Calculated properties

r2SCAN with HSE06 band edges gives a tin-on-tellurium antisite in SnTe₃O₈ (Ia3̄) (remark: further charges may be stable) an emission width at 300 K (hole capture at charge -1) of 0.63 eV.
r2SCAN+rVV10 gives a BaSc₂Bi₂S(001) slab (P4/mmm) (half a layer of Ba termination above Bi) a surface energy of 0.5 J/m2.
r²SCAN gives a dilute Zr solute in PtGe2 (Pnnm) (remark: it replaces Ge) a heat of solution at saturation of 2.15 eV and a change of volume of 5.9 Å³ per solute atom.
DD-RSH-CAM predicts that indium incorporated on the cadmium sublattice in Cu₂CdGeTeS₃ (Cm) has a transition level above valence band (+1/0) of 1.50 eV and a transition level below conduction band (+1/0) of 0.01 eV.
HSE gives an Ag₂Ga₂Te₃S(111̄) slab (C2) (GaTe termination above Te, from the bulk band edges) an ionization energy of 5.6 eV.
r²SCAN predicts that diffusion of interstitial hydrogen in diamond-cubic carbon (+1 charge state) has a migration barrier (in all three dimensions) of 0.21 eV.
r2SCAN+U+rVV10 predicts that InMoF₆ (C2/m) has a nearest neighbours (In–F) of 2.05 Å and a nearest neighbours (Mo–F) of 2.05 Å.
r2SCAN+rVV10 with HSE06 band edges predicts that a vacancy on the tin sublattice in Cd₂Sn₂AsP₃ (C2) has a transition level above valence band (+2/0) of 0.05 eV and a transition level below conduction band (+2/0) of 0.92 eV.